First-principles data

crystal & space group & system & method & remark & result \\
\hline
MoW$_4$ & C2/m, No. 12 & (1 0 0) face, t$_{film}$ = 6.4 Å & PBEsol & - & surface formation energy 3.9 J/m² \\
CrLiNaO$_4$ & Cmcm, No. 63 & - & PET-OMAD-S (machine-learned potential) & doubtful: the cell and its end members may not have kept one structure & alloy formation enthalpy from the Cmcm parent compounds Na$_2$CrO$_4$ and Li$_2$CrO$_4$ -0.222 meV atom⁻¹ \\
In2Ga2SSe3 & P3m1 & Cd substituting for Ga (site 2 of 2), 1 in 8 & LDA & doubtful: it includes the strain energy of another functional's geometry & substitution energy E$_{sub}$ 0.8 eV \\
Ge$_2$STe & Cm, No. 8 & (0 1 0) face, t$_{film}$ = 4.0 Å & HSE03 & - & ionisation energy 5.3 eV \\